Simulation summary

Calculations on the reactant complex of the gas-phase protolysis MoH2Cp2 + HBr → MoHCp2Br + H2 (singlet) with ωB97X-D3(BJ) yield a H–H distance (bond formed in the reaction) of 1.64 angstrom and a MBO(H–H) for the bond made in the reaction of 0.05. With ωB97X-D3(BJ), we obtain for the gas-phase formation of WH3Cl2 and HCl from WH2Cl3 and H2 by protonolysis a reacting H–H bond distance in reactant 2 of 0.76 angstrom and a H-H Mayer bond order (reacting bond, second reactant) of 1.00. With ωB97X-D3(BJ), we obtain for the reactant complex of the gas-phase protolysis MoHCp2I + HI → MoCp2I2 + H2 (singlet) a H–H distance (bond formed in the reaction) of 1.64 angstrom and a MBO(H–H) for the bond made in the reaction of 0.06. With ωB97X-D3(BJ), we obtain for the transition state of the gas-phase protolysis SiHCl2F + HF → SiCl2F2 + H2 (singlet path) a r_H–H (bond being formed) of 1.00 angstrom and a Mayer bond-order index for the developing H-H bond of 0.41.